Calculated properties

formula	system	functional	remark	result
α-cristobalite SiO2(101) with 4.9 single silanols per nm²	etch step (*O)3Si(OH) + H3PO4(g) → (*O)2Si(OH)(OPO(OH)2) + *OH (H3PO4 breaking the Si-O back bond), 1.63 nm² cell	RPBE//r2SCAN+rVV10	r2SCAN+rVV10 missed its lab check on barriers	activation energy E_a with respect to the adsorbed reactant state 1.73 eV; barrier height relative to the separated reactants 1.10 eV; reverse activation energy -0.04 eV; overall reaction barrier, taken as the greatest climb from any state to one after it 1.77 eV
hydrogen-covered (111) surface of silicon	reaction GeH2(g) + H* → GeH3* (insertion in a surface bond) at a surface Si atom, periodic cell with a 1.15 nm² cross section	rev-vdW-DF2//r2SCAN+rVV10	not checked against measurements; a lower path may exist	reaction barrier with respect to the adsorbed initial state 0.14 eV; E_TS relative to the separated reactants -0.74 eV; reverse activation energy 1.34 eV